{"formula": "Ru2Al3", "sg": "I4/mmm, #139", "case": "Sb_Al center, the lowest of the inequivalent sites", "xc": "r2SCAN", "Bader charge of Sb [e]": 0.32, "magnetic moment of Sb [μB]": 0, "relaxation volume [Å³]": 6.2, "shortest Sb-Ru distance [Å]": 2.66, "shortest Sb-Al distance [Å]": 2.86}
{"formula": "zinc-blende GaSb", "sg": "F-43m", "case": "vacancy of Ga next to interstitial H, charge -2", "xc": "r2SCAN", "Bader charge of Sb (one atom 2.3 Å from the defect's centre) [e]": 0.06, "Bader charge of Sb (mean over 3 atoms 2.6 Å from the defect's centre) [e]": -0.21, "Bader charge of Ga (mean over 3 atoms 3.9 Å from the defect's centre) [e]": 0.30, "Bader charge of Ga (mean over 6 atoms 4.3 Å from the defect's centre) [e]": 0.28, "Bader charge of Ga (mean over 3 atoms 4.7 Å from the defect's centre) [e]": 0.29}
{"formula": "AuAl2", "sg": "Fm-3m", "case": "Sb migration by the vacancy mechanism, on Al's site, paired with a vacancy of Al", "xc": "r2SCAN", "Bader charge of Sb (in the lowest state) [e]": 0.18, "magnetic moment of Sb (in the lowest state) [μB]": 0, "relaxation volume (in the lowest state) [Å³]": 6.4, "shortest Sb-Au distance (in the lowest state) [Å]": 2.69, "shortest Sb-Al distance (in the lowest state) [Å]": 3.09}
{"formula": "TaSi2", "sg": "P6222, #180", "case": "antimony diffusion by exchange with a vacancy, on Si's site, paired with a vacancy of Si", "xc": "r2SCAN", "Bader charge of Sb (at the transition state) [e]": -0.44, "magnetic moment of Sb (at the transition state) [μB]": 0, "relaxation volume (at the transition state) [Å³]": 10.3, "shortest Sb-Ta distance (at the transition state) [Å]": 2.66, "shortest Sb-Si distance (at the transition state) [Å]": 2.68}
{"formula": "NiSi", "sg": "Pnma", "case": "Sb on Ni's site", "xc": "r2SCAN", "Bader charge of Sb [e]": 0.02, "magnetic moment of Sb [μB]": 0, "relaxation volume [Å³]": 18.7, "shortest Sb-Si distance [Å]": 2.56, "shortest Sb-Ni distance [Å]": 2.61}
{"formula": "an extra Sb atom in amorphous Ti47N33O20", "case": "relaxed from the largest voids, mean over sites", "xc": "r2SCAN", "remark": "a learned potential made the glass", "Bader charge of Sb (at rest) [e]": -1.08, "Bader volume of Sb (at rest) [Å³]": 31.3, "magnetic moment of Sb (at rest) [μB]": 0, "distance from Sb to its nearest atom (at rest) [Å]": 2.63}
{"formula": "NbN", "sg": "P-6m2, #187", "case": "antimony diffusion by exchange with a vacancy, on Nb's site, paired with a vacancy of Nb", "xc": "r2SCAN", "Bader charge of Sb (at the transition state) [e]": 1.06, "magnetic moment of Sb (at the transition state) [μB]": 0.01, "relaxation volume (at the transition state) [Å³]": 3.7, "shortest Sb-N distance (at the transition state) [Å]": 2.22, "shortest Sb-Nb distance (at the transition state) [Å]": 2.80}
{"formula": "Nb", "sg": "Im-3m, #229", "case": "antimony diffusion by exchange with a vacancy, on Nb's site, paired with a vacancy of Nb", "xc": "r2SCAN", "Bader charge of Sb (at the transition state) [e]": -1.14, "magnetic moment of Sb (at the transition state) [μB]": 0, "relaxation volume (at the transition state) [Å³]": -5.4, "shortest Sb-Nb distance (at the transition state) [Å]": 2.89}